Simulation summary

amorphous SiOCN network in which 11% of the atoms are hydrogen (simulation cell Si40O40N18C10H14), reaction Si-C + NH3 → Si-NH2 + H-C of one molecule with one Si-C bond, at one 1.86 Å bond picked as typical, with the attacked Si bonded to 2 O, 1 N and 1 C, and the leaving C to 2 H and 2 Si at angles of 109°, 110° and 112° to the bond, at the transition state
functional: r2SCAN+rVV10
remark: the glass is a bond-switching model
Bader charge of the attacked Si: 3.12 e
Bader charge of the leaving C: -1.18 e
Bader charge of the molecule's N: -1.52 e
Bader charge of the transferred H: 0.43 e

hydrogenated amorphous silicon carbonitride (a-SiCN:H, 39 at.% H, Si36N22C28H54 cell), reaction Si-C + HF → Si-F + H-C of one molecule with one Si-C bond, before reaction, with the molecule adjacent to one 1.92 Å bond selected for low transition-state energy, the Si under attack bound to 2 N and 2 C, the leaving C to 1 H and 3 Si at 93°, 102° and 146° from the bond
functional: r2SCAN+rVV10
remark: the glass is a bond-switching model
Bader charge of the attacked Si: 2.87 e
Bader charge of the leaving C: -2.12 e
Bader charge of the molecule's F: -0.79 e
Bader charge of the transferred H: 0.71 e

organosilicate glass (SiCOH) with one methyl group to each Si (modelled as Si22C22O33H66), reaction Si-CH3 + HF → Si-F + CH4 of one molecule with one Si-CH3 bond, at one 1.86 Å bond picked for a low transition state, with the attacked Si bonded to 2 O and 2 C, and the leaving C to 3 H and 1 Si at angles of 110°, 111° and 112° to the bond, in the product
functional: r2SCAN+rVV10
remark: the glass is a bond-switching model
Bader charge of the attacked Si: 3.16 e
Bader charge of the molecule's F: -0.86 e

P2O5-SiO2 glass with an atomic ratio Si:P of 8:1 (model composition Si32P4O74), reaction Si-O + H2O → Si-OH + H-O of one molecule with one Si-O bond, at one 1.65 Å bond picked for a low product, with the attacked Si bonded to 4 O, and the leaving O to 1 P and 1 Si at an angle of 130° to the bond, at the transition state
functional: r2SCAN+rVV10
remark: the glass is a bond-switching model
Bader charge of the attacked Si: 3.25 e
Bader charge of the leaving O: -1.50 e
Bader charge of the molecule's O: -1.46 e
Bader charge of the transferred H: 0.70 e

silicon-rich hydrogenated amorphous silicon nitride (SiN:H) with 13% H (modelled as Si52N56H16), reaction Si-H + H2O → Si-OH + H2 of one molecule with one Si-H bond, at one 1.49 Å bond picked as typical, with the attacked Si bonded to 1 H, 1 N and 2 Si, and the leaving H to 1 Si, with the molecule beside it, before it reacts
functional: r2SCAN+rVV10
remark: the glass is a bond-switching model
Bader charge of the attacked Si: 1.48 e
Bader charge of the leaving H: -0.66 e
Bader charge of the molecule's O: -1.27 e
Bader charge of the transferred H: 0.63 e

porous OSG (SiCOH) with CH3/Si = 2/3 (Si27C18O45H54 cell), reaction Si-O + HCl → Si-Cl + H-O of one molecule with one Si-O bond, final state, one representative site with initial d(Si–O) = 1.61 Å and ∠Si–O–Si = 149°, attacked Si neighbors 4 O, leaving O neighbors 2 Si
functional: r2SCAN+rVV10
remark: the glass is a bond-switching model
Bader charge of the attacked Si: 3.19 e
Bader charge of the leaving O: -1.48 e
Bader charge of the molecule's Cl: -0.76 e
Bader charge of the transferred H: 0.65 e

hydrogen-free a-SiOC containing 9 at.% carbon (Si42C10O64 cell), reaction Si-O + H2O → Si-OH + H-O of one molecule with one Si-O bond, with the unreacted molecule near a typical 1.63 Å bond between the Si to be attacked (4 O neighbors) and the leaving O (2 Si neighbors, bond angle 134°)
functional: r2SCAN+rVV10
remark: the glass is a bond-switching model
Bader charge of the attacked Si: 3.26 e
Bader charge of the leaving O: -1.64 e
Bader charge of the molecule's O: -1.28 e
Bader charge of the transferred H: 0.65 e

amorphous Hf2Si2O5N2 network, reaction Si-N + H2O → Si-OH + H-N of one molecule with one Si-N bond, at one 1.7 Å bond picked as typical, with the attacked Si bonded to 2 O and 2 N, and the leaving N to 3 Si at angles of 122° and 123° to the bond, in the product
functional: r2SCAN+rVV10
remark: a learned potential made the glass; other bonds change too; the attacked bond doesn't fully break
Bader charge of the attacked Si: 3.17 e
Bader charge of the leaving N: -2.04 e
Bader charge of the molecule's O: -1.42 e
Bader charge of the transferred H: 0.47 e

a-SiC:H with 42 at.% H (modeled as Si40C44H60), reaction Si-Si + HF → Si-F + H-Si of one molecule with one Si-Si bond, at one 2.21 Å bond picked as typical, with the attacked Si bonded to 1 H, 2 C and 1 Si, and the leaving Si to 3 C and 1 Si at angles of 88°, 100° and 115° to the bond, with the molecule beside it, before it reacts
functional: r2SCAN+rVV10
remark: the glass is a bond-switching model
Bader charge of the attacked Si: 1.78 e
Bader charge of the leaving Si: 2.18 e
Bader charge of the molecule's F: -0.80 e
Bader charge of the transferred H: 0.70 e

Si40O70 model of amorphous SiOₓ with x = 1.75, reaction Si-O + NH3 → Si-NH2 + H-O of one molecule with one Si-O bond, pre-reaction complex at one 1.63 Å bond chosen for a low-energy transition state, attacked Si bonded to 4 O, leaving O bonded to 2 Si, Si–O–Si angle 140°
functional: r2SCAN+rVV10
remark: the glass is a bond-switching model
Bader charge of the attacked Si: 3.26 e
Bader charge of the leaving O: -1.64 e
Bader charge of the molecule's N: -1.39 e
Bader charge of the transferred H: 0.48 e

amorphous SiO2 of ordinary density, built by bond switching, reaction Si-O + NH3 → Si-NH2 + H-O of one molecule with one Si-O bond, at one 1.63 Å bond picked for a low transition state, with the attacked Si bonded to 4 O, and the leaving O to 2 Si at an angle of 133° to the bond, in the product
functional: r2SCAN+rVV10
remark: the glass is a bond-switching model
Bader charge of the attacked Si: 3.22 e
Bader charge of the leaving O: -1.48 e
Bader charge of the molecule's N: -1.64 e
Bader charge of the transferred H: 0.67 e

silicon (amorphous, hydrogenated, 10 at.% H, cell formula H12Si108), reaction Si-Si + HF → Si-F + H-Si of one molecule with one Si-Si bond, at one 2.36 Å bond picked as typical, with the attacked Si bonded to 4 Si, and the leaving Si to 4 Si at angles of 88°, 102° and 111° to the bond, before the molecule comes
functional: r2SCAN+rVV10
remark: a learned potential made the glass
Bader charge of the attacked Si: 0.00 e
Bader charge of the leaving Si: 0.04 e

Si44N62H26 model of a-SiN:H with 20% hydrogen content, reaction Si-N + H2 → Si-H + H-N of one molecule with one Si-N bond, in the pristine host without the molecule, for one 1.71 Å bond chosen as representative, with 4 N around the target Si and 3 Si around the leaving N, at 111° and 131° to the bond
functional: r2SCAN+rVV10
remark: the glass is a bond-switching model
Bader charge of the attacked Si: 3.09 e
Bader charge of the leaving N: -2.32 e

amorphous Si2N2O network, reaction Si-O + H2O → Si-OH + H-O of one molecule with one Si-O bond, at one 1.67 Å bond picked for a low product, with the attacked Si bonded to 2 O and 2 N, and the leaving O to 2 Si at an angle of 89° to the bond, with the molecule beside it, before it reacts
functional: r2SCAN+rVV10
remark: a learned potential made the glass
Bader charge of the attacked Si: 3.18 e
Bader charge of the leaving O: -1.63 e
Bader charge of the molecule's O: -1.38 e
Bader charge of the transferred H: 0.66 e

amorphous MgSiO3 network, reaction Si-O + NH3 → Si-NH2 + H-O of one molecule with one Si-O bond, final state, one representative site with initial d(Si–O) = 1.63 Å and ∠Si–O–Si = 125°, attacked Si neighbors 4 O, leaving O neighbors 2 Si
functional: r2SCAN+rVV10
remark: a learned potential made the glass; other bonds change too
Bader charge of the attacked Si: 3.20 e
Bader charge of the leaving O: -1.48 e
Bader charge of the molecule's N: -1.68 e
Bader charge of the transferred H: 0.65 e

hydrogenated amorphous silicon carbonitride (a-SiCN:H, 21 at.% H, Si46N32C26H28 cell), reaction Si-C + HF → Si-F + H-C of one molecule with one Si-C bond, at one 1.91 Å bond picked for a low product, with the attacked Si bonded to 2 N and 2 C, and the leaving C to 1 H and 3 Si at angles of 84°, 114° and 122° to the bond, with the molecule beside it, before it reacts
functional: r2SCAN+rVV10
remark: the glass is a bond-switching model
Bader charge of the attacked Si: 2.93 e
Bader charge of the leaving C: -2.07 e
Bader charge of the molecule's F: -0.80 e
Bader charge of the transferred H: 0.69 e

amorphous SiBCN network in which 8% of the atoms are hydrogen (simulation cell Si28B24N54C8H10), reaction Si-N + H2 → Si-H + H-N of one molecule with one Si-N bond, at one 1.74 Å bond picked as typical, with the attacked Si bonded to 4 N, and the leaving N to 1 B and 2 Si at angles of 116° and 121° to the bond, at the transition state
functional: r2SCAN+rVV10
remark: the glass is a bond-switching model; other bonds change too; the attacked bond doesn't fully break
Bader charge of the attacked Si: 3.08 e
Bader charge of the leaving N: -2.12 e
Bader charge of the molecule's attacking H: -0.57 e
Bader charge of the transferred H: 0.38 e

Si36O75H6 model of amorphous SiO2 with a 1:6 OH-to-Si ratio, reaction Si-O + H2 → Si-H + H-O of one molecule with one Si-O bond, pre-reaction complex at one 1.63 Å bond chosen for a low-energy transition state, attacked Si bonded to 4 O, leaving O bonded to 2 Si, Si–O–Si angle 138°
functional: r2SCAN+rVV10
remark: the glass is a bond-switching model
Bader charge of the attacked Si: 3.26 e
Bader charge of the leaving O: -1.63 e
Bader charge of the molecule's attacking H: 0.00 e
Bader charge of the transferred H: 0.00 e

organosilicate glass (SiCOH) with one methyl group to three Si (modelled as Si30C10O55H30), reaction Si-O + NH3 → Si-NH2 + H-O of one molecule with one Si-O bond, at one 1.6 Å bond picked as typical, with the attacked Si bonded to 4 O, and the leaving O to 2 Si at an angle of 153° to the bond, in the product
functional: r2SCAN+rVV10
remark: the glass is a bond-switching model
Bader charge of the attacked Si: 3.23 e
Bader charge of the leaving O: -1.51 e
Bader charge of the molecule's N: -1.64 e
Bader charge of the transferred H: 0.64 e

organosilicate glass (SiCOH) with CH2 as a quarter of its bridges (modelled as Si32C16O48H32), reaction Si-C + HF → Si-F + H-C of one molecule with one Si-C bond, at one 1.86 Å bond picked as typical, with the attacked Si bonded to 2 O and 2 C, and the leaving C to 2 H and 2 Si at angles of 108°, 110° and 118° to the bond, in the product
functional: r2SCAN+rVV10
remark: the glass is a bond-switching model
Bader charge of the attacked Si: 3.15 e
Bader charge of the leaving C: -0.75 e
Bader charge of the molecule's F: -0.86 e
Bader charge of the transferred H: 0.01 e

amorphous Si3N4 network, reaction Si-N + NH3 → Si-NH2 + H-N of one molecule with one Si-N bond, final state of the reaction at one typical site: 1.74 Å bond, attacked Si with 4 N neighbors, leaving N with 3 Si neighbors, angles to the bond 118° and 124°
functional: r2SCAN+rVV10
remark: a learned potential made the glass; other bonds change too; the attacked bond doesn't fully break
Bader charge of the attacked Si: 3.09 e
Bader charge of the leaving N: -2.02 e
Bader charge of the molecule's N: -1.66 e
Bader charge of the transferred H: 0.46 e

fluorine-doped silicate glass (SiOF) with 7 at% F (Si36F8O68 supercell), reaction Si-F + HCl → Si-Cl + HF of one molecule with one Si-F bond, at one 1.57 Å bond picked as typical, with the attacked Si bonded to 1 F and 3 O, and the leaving F to 1 Si, at the transition state
functional: r2SCAN+rVV10
remark: the glass is a bond-switching model
Bader charge of the attacked Si: 3.22 e
Bader charge of the leaving F: -0.79 e
Bader charge of the molecule's Cl: -0.57 e
Bader charge of the transferred H: 0.58 e

Si30B8O72 model of borosilicate glass with four B for every 15 Si, reaction Si-O + H2O → Si-OH + H-O of one molecule with one Si-O bond, at one 1.63 Å bond picked for a low transition state and for a low product, with the attacked Si bonded to 4 O, and the leaving O to 1 B and 1 Si at an angle of 137° to the bond, with the molecule beside it, before it reacts
functional: r2SCAN+rVV10
remark: the glass is a bond-switching model
Bader charge of the attacked Si: 3.26 e
Bader charge of the leaving O: -1.63 e
Bader charge of the molecule's O: -1.26 e
Bader charge of the transferred H: 0.63 e